Calculated properties

[r²SCAN] amorphous InGaZnO4 of low density (5.24 g/cm³), O atom (bonded to 2 In and 2 Zn; 3.68 Å from the defect) at an O vacancy holding one H (charge +1; as H on metal; the missing O was bonded to 1 In, 1 Ga and 1 Zn; nearest metals Ga at 1.5 Å, Zn at 2.4 Å, In at 3.3 Å, Zn at 3.4 Å and Zn at 3.4 Å) (remark: not checked against measurements; a learned potential made the glass; without the cell's charged background, about 0.2 eV higher per unit of positive charge; with the core hole its sign may differ): initial-state ΔBE(O 1s) vs. the O mean in the defect-free film = -0.05 eV, initial-state O 1s core-level binding energy shift relative to the same atom in the defect-free structure = 0.15 eV